Simulation summary

Crystal; Space group; Functional; Result
MgMo2O4; Cm; r2SCAN+U; "stiffness coefficient c44 70.2 GPa; stiffness coefficient c55 51.8 GPa; stiffness coefficient c66 54.9 GPa; stiffness coefficient c15 -33.7 GPa; stiffness coefficient c25 -9.5 GPa; stiffness coefficient c35 -33.5 GPa"
Sr3Sc2IrO9; No. 164; r2SCAN meta-GGA; absolute local spin moment on Ir including SOC 1.06 μ_B
SrGa2Ge2O8; No. 14; HSE06 hybrid DFT; theoretical VBM–CBM gap 5.15 eV
La3YBi4; No. 65; r2SCAN+rVV10; "solar absorptance α_s (opaque) 59 %; daylight transmittance of a 10 nm film 34 %; hyperbolic window width 0.00 eV; average interband ε₂ between 800 and 2500 nm 11"
SrPtSn; P-62m; r2SCAN meta-GGA; "volume-normalised absorption cross-section of a small spherical particle in water over 400–700 nm 19 μm²/μm³; volume-normalised absorption cross-section of a small spherical particle in water over 700–1350 nm 5.9 μm²/μm³"
ScTi2Pt3; No. 10; r2SCAN meta-GGA; "Sc 3d contribution to N(E_F) in states per eV per Sc atom 0.42; Ti 3d contribution to N(E_F) in states per eV per Ti atom 1.00; Pt 5d contribution to N(E_F) in states per eV per Pt atom 0.18"
Zr2CoPd; No. 12; r2SCAN meta-GGA; "average QTAIM atomic volume of Zr 14.6 Å³; average QTAIM atomic volume of Co 18.5 Å³; average QTAIM atomic volume of Pd 22.7 Å³"
Ba5PdN; No. 15; r2SCAN meta-GGA; volume 51.8 A^3/atom